First-principles data

[r2SCAN] rhombohedral Lu3Pt4 [R-3, No. 148]: ε2 at 0.5 eV excluding the intraband (Drude) term = 82, ε2 at 0.75 eV excluding the intraband (Drude) term = 55, ε2 at 1 eV excluding the intraband (Drude) term = 51, ε2 at 1.25 eV excluding the intraband (Drude) term = 36, ε2 at 1.5 eV excluding the intraband (Drude) term = 29, ε2 at 2 eV excluding the intraband (Drude) term = 18
[r2SCAN] tetragonal RaTc2P2 [I4/mmm, No. 139]: ε2 at 3 eV excluding the intraband (Drude) term = 12, ε2 at 5 eV excluding the intraband (Drude) term = 5.2
[r2SCAN] monoclinic Sr2Pd6InSi [C2/m, No. 12]: ε2 at 0.5 eV excluding the intraband (Drude) term = 51, ε2 at 0.75 eV excluding the intraband (Drude) term = 35, ε2 at 1 eV excluding the intraband (Drude) term = 22, ε2 at 1.25 eV excluding the intraband (Drude) term = 18, ε2 at 1.5 eV excluding the intraband (Drude) term = 15, ε2 at 2 eV excluding the intraband (Drude) term = 16
[r2SCAN] tetragonal Hf4MnRu3 [P4/mmm, No. 123]: ε2 at 0.5 eV excluding the intraband (Drude) term = 15, ε2 at 0.75 eV excluding the intraband (Drude) term = 10, ε2 at 1 eV excluding the intraband (Drude) term = 12, ε2 at 1.25 eV excluding the intraband (Drude) term = 18, ε2 at 1.5 eV excluding the intraband (Drude) term = 21, ε2 at 2 eV excluding the intraband (Drude) term = 23
[r2SCAN] CaMgAu5 [I-4m2]: ε2 at 3 eV excluding the intraband (Drude) term = 6.6, ε2 at 5 eV excluding the intraband (Drude) term = 5.3
[r2SCAN+rVV10] orthorhombic RbTh2Se6 [Immm, No. 71]: ε2 at 3 eV excluding the intraband (Drude) term = 1.9, ε2 at 5 eV excluding the intraband (Drude) term = 5.4
[r2SCAN] orthorhombic Pd2Cu5Al [Pbam, No. 55]: ε2 at 3 eV excluding the intraband (Drude) term = 8.9, ε2 at 5 eV excluding the intraband (Drude) term = 5.8
[r2SCAN] cubic VMnCoRu [F-43m, No. 216]: ε2 at 3 eV excluding the intraband (Drude) term = 24, ε2 at 5 eV excluding the intraband (Drude) term = 8.7
[r2SCAN] trigonal Nb3GaCN [P-3m1, No. 164]: ε2 at 0.5 eV excluding the intraband (Drude) term = 64, ε2 at 0.75 eV excluding the intraband (Drude) term = 56, ε2 at 1 eV excluding the intraband (Drude) term = 36, ε2 at 1.25 eV excluding the intraband (Drude) term = 30, ε2 at 1.5 eV excluding the intraband (Drude) term = 38, ε2 at 2 eV excluding the intraband (Drude) term = 32
[r2SCAN] hexagonal Ca2Rh3Si [P6_3/mmc, No. 194]: ε2 at 0.5 eV excluding the intraband (Drude) term = 55, ε2 at 0.75 eV excluding the intraband (Drude) term = 57, ε2 at 1 eV excluding the intraband (Drude) term = 41, ε2 at 1.25 eV excluding the intraband (Drude) term = 33, ε2 at 1.5 eV excluding the intraband (Drude) term = 27, ε2 at 2 eV excluding the intraband (Drude) term = 19
[r2SCAN] cubic HfPdPtAl [F-43m, No. 216]: ε2 at 0.5 eV excluding the intraband (Drude) term = 42, ε2 at 0.75 eV excluding the intraband (Drude) term = 34, ε2 at 1 eV excluding the intraband (Drude) term = 51, ε2 at 1.25 eV excluding the intraband (Drude) term = 25, ε2 at 1.5 eV excluding the intraband (Drude) term = 14, ε2 at 2 eV excluding the intraband (Drude) term = 6.5
[r2SCAN] Fe3Ni4Zn [Pmmm]: ε2 at 3 eV excluding the intraband (Drude) term = 15, ε2 at 5 eV excluding the intraband (Drude) term = 5.5
[r2SCAN] monoclinic Ti2Nb6Ru [C2/m, No. 12]: ε2 at 3 eV excluding the intraband (Drude) term = 18, ε2 at 5 eV excluding the intraband (Drude) term = 15
[r2SCAN] rhombohedral ordered Na0.5Li2.5Sn2 [R3m, No. 160]: ε2 at 3 eV excluding the intraband (Drude) term = 21, ε2 at 5 eV excluding the intraband (Drude) term = 4.6
[r2SCAN] hexagonal Mg3Ir2CuIn3 [P-62m, No. 189]: ε2 at 0.5 eV excluding the intraband (Drude) term = 108, ε2 at 0.75 eV excluding the intraband (Drude) term = 55, ε2 at 1 eV excluding the intraband (Drude) term = 50, ε2 at 1.25 eV excluding the intraband (Drude) term = 37, ε2 at 1.5 eV excluding the intraband (Drude) term = 26, ε2 at 2 eV excluding the intraband (Drude) term = 14
[r2SCAN] ScZr4As5 [Immm]: ε2 at 3 eV excluding the intraband (Drude) term = 11, ε2 at 5 eV excluding the intraband (Drude) term = 11